Simulation summary

r²SCAN predicts that a Si dangling bond (backed by three Si, a centre of the Pb family) near the interface of SiO2/Si0.75Ge0.25(110) interface with the Si0.75Ge0.25 strained to Si (1.0 Å from interface 1 on the Si0.75Ge0.25 side) (remark: one site in one model; shallow levels aren't counted) has a stable charge with the Fermi level at the VBM of Si0.75Ge0.25 of 0.00 e and a stable charge with the Fermi level at the CBM of Si0.75Ge0.25 of -1 e.